Q: What does PET-OMat-S (machine-learned potential) give for Zn<sub>3</sub>InAlS<sub>6</sub> (R3)?
A: The shear modulus (Hill average) is 25.02 GPa, the Young's modulus (Hill average) is 62.82 GPa, the elastic constant C11 is 73.47 GPa, the elastic constant C12 is 28.60 GPa, the elastic constant C13 is 20.68 GPa and the elastic constant C33 is 99.69 GPa.

Task: estimate the r2SCAN result for In2Al3AsBi4 (R3m) (on the lattice of In2Al3AsSb4).
Answer: shear modulus (Hill average) 23.35 GPa, Young's modulus (Hill average) 62.16 GPa, elastic constant C11 97.36 GPa, elastic constant C12 46.76 GPa, elastic constant C13 39.18 GPa and elastic constant C33 106.4 GPa

Task: estimate the LDA result for 2H-carborundum.
Answer: shear modulus (Hill average) 198.3 GPa, Young's modulus (Hill average) 461.9 GPa, elastic constant C11 531.1 GPa, elastic constant C12 108.7 GPa and elastic constant C13 52.11 GPa
Experimentally, SiC (phase not stated) has a Young's modulus of 440 GPa (298 K). Experimentally, SiC (α, P63mc) has a shear modulus of 197 GPa.

Q: What does PET-MAD-S 1.6 (machine-learned potential) give for Cs<sub>2</sub>TeCl<sub>4</sub>Br<sub>2</sub> (I4/mmm)?
A: The shear modulus (Hill average) is 6.41 GPa, the Young's modulus (Hill average) is 16.26 GPa, the elastic constant C11 is 20.26 GPa, the elastic constant C12 is 5.60 GPa, the elastic constant C13 is 9.03 GPa and the elastic constant C33 is 17.21 GPa.

Q: What does MACE-MPA-0 (machine-learned potential) give for Mn<sub>2</sub>Fe<sub>5</sub>Ni (Imm2)?
A: The shear modulus (Hill average) is 76.25 GPa, the Young's modulus (Hill average) is 192.7 GPa, the Poisson's ratio (Hill average) is 0.263, the longitudinal speed of sound in a polycrystal is 5.275 km/s, the transverse speed of sound in a polycrystal is 2.990 km/s and the elastic Debye temperature is 446.5 K.

Q: What does MACE-MPA-0 (machine-learned potential) give for ScWNi (Imma)?
A: The shear modulus (Hill average) is 63.78 GPa, the Young's modulus (Hill average) is 167.6 GPa, the Poisson's ratio (Hill average) is 0.313, the longitudinal speed of sound in a polycrystal is 4.899 km/s, the transverse speed of sound in a polycrystal is 2.554 km/s and the elastic Debye temperature is 335.7 K.

Task: estimate the MACE-MPA-0 (machine-learned potential) result for Ni<sub>3</sub>AgSn<sub>2</sub>Sb (Cm).
Answer: shear modulus (Hill average) 33.24 GPa, Young's modulus (Hill average) 88.58 GPa, Poisson's ratio (Hill average) 0.332, longitudinal speed of sound in a polycrystal 3.925 km/s, transverse speed of sound in a polycrystal 1.967 km/s and elastic Debye temperature 251.8 K

Q: What does PET-MAD-S 1.6 (machine-learned potential) give for Rb<sub>2</sub>PbHfSe<sub>4</sub> (P1)?
A: The shear modulus (Hill average) is 21.64 GPa, the Young's modulus (Hill average) is 54.39 GPa, the highest zone-centre vibration of the computed cell is 208.7 cm⁻¹, the energy relative to the P2/m order is -9.538 meV/atom, the Poisson's ratio (Hill average) is 0.257 and the longitudinal speed of sound in a polycrystal is 3.330 km/s.

Q: What does PET-OMat-S (machine-learned potential) give for Nb<sub>6</sub>Mn<sub>7</sub> (R-3m)?
A: The shear modulus (Hill average) is 54.46 GPa, the Young's modulus (Hill average) is 148.3 GPa, the elastic constant C11 is 250.6 GPa, the elastic constant C12 is 150.8 GPa, the elastic constant C13 is 138.2 GPa and the elastic constant C33 is 258.3 GPa.

Q: What does PET-OMat-S (machine-learned potential) give for Nb<sub>3</sub>Cr<sub>5</sub> (Cmmm)?
A: The shear modulus (Hill average) is 62.72 GPa, the Young's modulus (Hill average) is 170.3 GPa, the Poisson's ratio (Hill average) is 0.357, the longitudinal speed of sound in a polycrystal is 5.980 km/s, the transverse speed of sound in a polycrystal is 2.816 km/s and the elastic Debye temperature is 390.2 K.

Task: estimate the MACE-MPA-0 (machine-learned potential) result for FeCu2Zn (P4/mmm).
Answer: shear modulus (Hill average) 38.91 GPa, Young's modulus (Hill average) 105.0 GPa, highest zone-centre vibration of the computed cell 215.7 cm⁻¹, Poisson's ratio (Hill average) 0.350, longitudinal speed of sound in a polycrystal 4.521 km/s and transverse speed of sound in a polycrystal 2.172 km/s

Task: estimate the SevenNet-0 (machine-learned potential) result for TiPdAu<sub>6</sub> (C2/m).
Answer: shear modulus (Hill average) 18.86 GPa, Young's modulus (Hill average) 54.22 GPa, Poisson's ratio (Hill average) 0.437, longitudinal speed of sound in a polycrystal 3.257 km/s, transverse speed of sound in a polycrystal 1.086 km/s and elastic Debye temperature 142.1 K

Q: What does PET-OMat-S (machine-learned potential) give for Lu<sub>2</sub>IrCrO<sub>8</sub> (Cmmm)?
A: The shear modulus (Hill average) is 73.30 GPa, the Young's modulus (Hill average) is 189.3 GPa, the Poisson's ratio (Hill average) is 0.291, the longitudinal speed of sound in a polycrystal is 5.550 km/s, the transverse speed of sound in a polycrystal is 3.011 km/s and the elastic Debye temperature is 432.6 K.

Q: What does r2SCAN give for Sb<sub>6</sub>TeO<sub>12</sub> (R-3)?
A: The shear modulus (Hill average) is 11.11 GPa, the Young's modulus (Hill average) is 28.50 GPa, the elastic constant C11 is 29.08 GPa, the elastic constant C12 is 11.74 GPa and the elastic constant C13 is 9.39 GPa.

Task: estimate the PET-MAD-S 1.6 (machine-learned potential) result for dicalcium stannate (Ca<sub>2</sub>SnO<sub>4</sub>) (I4/mmm) (P = 16 GPa).
Answer: shear modulus (Hill average) 83.81 GPa, Young's modulus (Hill average) 220.8 GPa, elastic constant C11 375.2 GPa, elastic constant C12 86.72 GPa, elastic constant C13 128.5 GPa and elastic constant C33 377.5 GPa

Task: estimate the PET-OMAD-S (machine-learned potential) result for CaCoGe (P4/nmm) (P = 6 GPa).
Answer: shear modulus (Hill average) 47.02 GPa, Young's modulus (Hill average) 121.1 GPa, elastic constant C11 176.1 GPa, elastic constant C12 67.96 GPa, elastic constant C13 71.65 GPa and elastic constant C33 106.6 GPa